First-principles data

LAK on r²SCAN geometries predicts that an O atom (bonded to 1 Ga and 3 Zn; to 1 Ga and 2 Zn without the defect; 3.79 Å from the defect) at an O vacancy (charge 0; the missing O was bonded to 2 Ga and 1 Zn; nearest metals Ga at 1.7 Å, Zn at 1.9 Å, Ga at 2.9 Å, Ga at 3.0 Å and Ga at 3.6 Å) in amorphous oxide of Ga and Zn in the atomic ratio 1:1 (remark: such values missed their lab check; a learned potential made the glass; includes a lasting rearrangement of the glass) has a ¹⁷O quadrupole coupling constant (C_Q) of 2.44 MHz. LAK on r²SCAN geometries predicts that an O atom (bonded to 2 In, 1 Ga and 1 Zn; 3.18 Å from the defect) at interstitial H (charge -1; as H on metal; nearest metals In at 1.9 Å, In at 1.9 Å, Ga at 3.2 Å, Ga at 3.3 Å and Ga at 3.3 Å) in amorphous In-Ga-Zn-O (In:Ga:Zn = 3:1:1) (remark: such values missed their lab check; a learned potential made the glass; usually not the lowest form at this charge) has a ¹⁷O quadrupole coupling constant (C_Q) of 2.45 MHz. HSE06 on r²SCAN geometries gives an O atom (bonded to 4 Zn; 3.41 Å from the defect) at an O vacancy with one H 2.1 Å away (charge -1; as H on metal; the missing O was bonded to 1 Ga and 2 Zn; the metals nearest to the vacant site are Ga at 1.5 Å, Zn at 1.6 Å, Zn at 1.9 Å, Ga at 3.3 Å and Zn at 3.4 Å) in amorphous In-Ga-Zn oxide (In:Ga:Zn = 1:1:4) (remark: such values missed their lab check; a learned potential made the glass; it may ionize in a larger cell; metals trap two of the electrons, and in HSE06 such forms are almost never as stable as charge +1) a ¹⁷O quadrupole coupling constant (C_Q) of 1.52 MHz. LAK on r²SCAN geometries predicts that an O atom (bonded to 2 Ga and 1 Zn; 1.85 Å from the defect) at interstitial H (charge +1; as a hydroxyl; nearest metals Zn at 2.4 Å, Zn at 2.5 Å, Ga at 2.6 Å, Zn at 2.7 Å and Ga at 3.4 Å) in amorphous oxide of Ga and Zn in the atomic ratio 1:2 (remark: such values missed their lab check; a learned potential made the glass; includes a lasting rearrangement of the glass) has a ¹⁷O quadrupole coupling constant (C_Q) of 4.65 MHz.